First-principles data

rVV10 predicts that Pt4VSe8Te2 (P3m1) has a compression modulus of 50 GPa. hybrid DFT (HSE06) gives BNT (C2/m) a compression modulus of 76 GPa.